At the DFT-r2SCAN level, a (112)-oriented IrTa surface (#123) shows a surface formation energy of 2.76 J m⁻².